Calculated properties

Ti4NbC3N2 [R3m]; DFT (r2SCAN); net magnetization 0.0 μB per atom
KI [Cmcm]; DFT (r2SCAN); net magnetization 0.0 μB per atom